Calculated properties

Q: What does optB88-vdW//rev-vdW-DF2 give for the surface reaction MoO2Br2* + Zn* ⟶ MoO2Br* + ZnBr* on the Mo(110) slab (remark: the same calculation in rev-vdW-DF2 missed its lab check; only an estimate, as no saddle converged)?
A: The activation barrier with respect to the separately adsorbed reactants is 1.31 eV.

Task: estimate the r²SCAN+rVV10//rev-vdW-DF2 result for the elementary step Al(C2H5)2* + TiI4* → Al(C2H5)2I* + TiI3* on Al-terminated Al3Ti(110) (remark: the same calculation in rev-vdW-DF2 missed its lab check; may include the slab's own magnetism; the saddle is only one stage's, and another may be higher; DFT didn't follow the whole path).
Answer: activation barrier with respect to the separately adsorbed reactants 0.20 eV

Task: estimate the RPBE//rev-vdW-DF2 result for the formation of C* and OH* from CH* and O* on the Cu(111) facet.
Answer: activation barrier with respect to the separately adsorbed reactants 1.73 eV

Q: What does r²SCAN+rVV10//rev-vdW-DF2 give for the Langmuir–Hinshelwood reaction NH2* + O* → NH* + OH* on the Si termination of IrSi(011) (axis convention b < a < c) (remark: the same calculation in rev-vdW-DF2 missed its lab check; a lower minimum lies just before the saddle)?
A: The activation barrier with respect to the separately adsorbed reactants is 0.06 eV.

Task: estimate the r²SCAN+rVV10//rev-vdW-DF2 result for the reaction H2O* + O* → 2 OH* on Si-terminated hexagonal MoSi2(10-11) (remark: the same calculation in rev-vdW-DF2 missed its lab check).
Answer: activation barrier with respect to the separately adsorbed reactants 0.18 eV

Q: What does RPBE//rev-vdW-DF2 give for the surface reaction CHCHCO* + O* ⟶ CCHCO* + OH* on the Rh(111) slab?
A: The activation barrier with respect to the separately adsorbed reactants is 1.40 eV.

Task: estimate the RPBE//rev-vdW-DF2 result for the reaction Ni(tmeda)Cl2* + Al* → Ni(tmeda)Cl* + AlCl* on Al/Ni-terminated NiAl(110) (tmeda: tetramethylethylenediamine).
Answer: activation barrier with respect to the separately adsorbed reactants 0.02 eV

Task: estimate the RPBE//rev-vdW-DF2 result for the reaction SiH4* + Cl* → SiH3* + HCl* on Si-terminated C54-TiSi2(111) precovered with 7.3 Cl per nm² (1.36 nm² surface supercell) (remark: the surface itself rearranges; the layer rearranges into a lower form than its reference; an adsorbed state may be short-lived; the layer has a lower arrangement that the search missed; the layer rearranges into a higher form than its reference, and a lower one may exist; may include a further rebuilding of the surface; a lower path may have been missed).
Answer: activation barrier with respect to the separately adsorbed reactants 1.89 eV and E_a,rev (from separately adsorbed products) 1.76 eV

Q: What does r²SCAN+rVV10//rev-vdW-DF2 give for the conversion of surface-bound RuCl2(CO)3 and SiH3 into surface-bound RuCl(CO)3 and SiH3Cl on Ru(0001) (remark: the same calculation in rev-vdW-DF2 missed its lab check; only an estimate, as no saddle converged; a reactant or product has no intact minimum)?
A: The activation barrier with respect to the separately adsorbed reactants is 0.95 eV.

Q: What does r²SCAN+rVV10//rev-vdW-DF2 give for the reaction of surface-bound Si2H6 with one iodine adatom to yield SiH3SiH2 and HI, both adsorbed, on the Si-terminated (210) face of HfSi (b axis shortest, a axis longest) (remark: the same calculation in rev-vdW-DF2 missed its lab check)?
A: The activation barrier with respect to the separately adsorbed reactants is 1.56 eV.

Q: What does rev-vdW-DF2 give for TiI2* + H* → TiI* + HI* over the Al-terminated γ-TiAl (110) surface (remark: this method missed its lab check; only an estimate, as no saddle converged)?
A: The activation barrier with respect to the separately adsorbed reactants is 2.36 eV.

Q: What does rev-vdW-DF2 give for the reaction Al(C2H5)3* + RuCl4* → Al(C2H5)3Cl* + RuCl3* on Al-terminated RuAl(100) (remark: this method missed its lab check; close to its periodic image, so may depend on the cell's size; only an estimate, as no saddle converged)?
A: The activation barrier with respect to the separately adsorbed reactants is 0.36 eV.

Task: estimate the RPBE//rev-vdW-DF2 result for the surface reaction NH3(ads) + F(ads) → NH2(ads) + HF(ads) on Ir(111) bearing 13.6 preadsorbed F per nm² (1.03 nm² surface supercell) (remark: only an estimate, as no saddle converged).
Answer: activation barrier with respect to the separately adsorbed reactants 1.25 eV and change in transition-state energy from the clean surface, with both energies relative to the gas -0.66 eV

Task: estimate the optB88-vdW//rev-vdW-DF2 result for the conversion of the adsorbates Al(CH3CH(CH2)CH3)3F and IrF5 into the adsorbates Al(CH3CH(CH2)CH3)2F and Ir(CH3CH(CH2)CH3)F5 on IrAl(110) terminated by a mixed Al–Ir layer (remark: the same calculation in rev-vdW-DF2 missed its lab check; a bond is so stretched that an adsorbate may be little more than its pieces; the path may rise further; the barrier may be far too high, as the path may not begin at the reactant's lowest pose; the path may not begin at the reactant's pose; only an estimate, as no saddle converged).
Answer: activation barrier with respect to the separately adsorbed reactants 3.16 eV

Q: What does RPBE//rev-vdW-DF2 give for the reaction of adsorbed Si2H6 with adsorbed I to form adsorbed SiH3SiH2 and adsorbed HI on the Si-terminated (10-12) facet of TaSi2 (remark: an adsorbate has partly split; the surface itself rearranges)?
A: The activation barrier with respect to the separately adsorbed reactants is 1.07 eV.

Q: What does rev-vdW-DF2 give for the reaction of adsorbed MoF5 with adsorbed H to form adsorbed MoF4 and adsorbed HF on the Si-terminated (110) facet of Mo3Si (remark: this method missed its lab check; a lower path, on which other bonds change too, may exist)?
A: The activation barrier with respect to the separately adsorbed reactants is 1.22 eV.